Simulation summary

Formula; Space group; Case; Theory; Work function [eV]
Mg1 Sc2 Si2 (110); P4/mbm, tetragonal; a half layer of Mg termination above Sc; r2SCAN; 3.48
La3 N3 Ni2 P2 (001); I4/mmm, tetragonal; N termination above La; r2SCAN; 1.97
B2 Fe4 Mn1 P1 (110); I4/mcm, tetragonal; B termination above Fe4B2; r2SCAN; 5.05
B1 Sc5 Se4 (101); I4/m, tetragonal; Se termination above Sc; r2SCAN; 3.95
Nb4 O6 Sr1 (100); P4/mmm, tetragonal; SrNbO3 termination above Nb3O3; r2SCAN; 1.95
Eu2AuGe3; Fmmm; (001) surface, ending in AuGe over 2 Ge; r2SCAN; 4.79
Ca5 In6 Mg1 (011); Immm, orthorhombic; Ca termination above In, Ca and In; r2SCAN; 2.95
Mo3 Ta1 W8 (20-1); C2/m, monoclinic; Mo termination above Ta; r2SCAN; 3.94